DFT results

Compound  Case  Functional  Remark  Result
stepped (000$\bar{1}$) surface of 4H-SiC (bilayer step height), all other surface sites capped by H  reaction H(g) + SiH3* → SiH2* + H2(g) (abstraction by a radical) at a surface Si atom at a step's edge, adjacent Si-H group, surface supercell of 2.62 nm²  rev-vdW-DF2//r2SCAN+rVV10  r2SCAN+rVV10 missed its lab check on barriers; no saddle was found  overall energy barrier including desorption (largest rise from any state to a later one) 0.05 eV
interstitial H near the Al$_{2}$O$_{3}$/GaN(0001) interface  5.1 Å into the amorphous Al2O3 from interface 1, the Ga face, (0001), of GaN against Al2O3, bonded to 1 O at charge +1, bonded to 1 Al at charge -1, Fermi level at the VBM of GaN, against H2 molecules  HSE06 hybrid DFT  one site in one model; the H stays a proton, with its electrons on the stack's own atoms; not checked against measurements  E$_{f}$ (q = 0) 2.26 eV